GeSi2 (space group Imma) / DFT-PBEsol / volume: 20.9 Å³ per atom
wurtz-stannite CdAg2SiS4 / PET-OMat-S (machine-learned potential) / volume: 22.8 Å³ per atom
GaNb2B (space group Cm, monoclinic) / DFT-PBEsol / volume: 14.8 Å³ per atom
Ga5In2N4As3 (space group Cm, monoclinic) / DFT-PBEsol / volume: 16.6 Å³ per atom
ZnY2Si2 (space group Immm, orthorhombic) / DFT (LDA) / volume: 19.1 Å³ per atom
Pb2MgSSe2 (space group P-3m1, trigonal) / PET-OMAD-S (machine-learned potential) / volume: 24.8 Å³ per atom
SrCaSn2N4 (space group P4mm) / r2SCAN0 / volume: 15.8 Å³ per atom
SbAsOS2 (space group Cmc21, orthorhombic) / DFT (LDA) / volume: 19.4 Å³ per atom